| Crystal | Symmetry | Functional | Calculated bandgap energy [eV] |
|---|---|---|---|
| Ca1 Ga3 Li1 | I-4m2, #119 | HSE06 | 0.0 |
| ordered Mg0.5Zn0.5S0.875Se0.125 | P3m1, #156 | DD-RSH-CAM | 3.8 |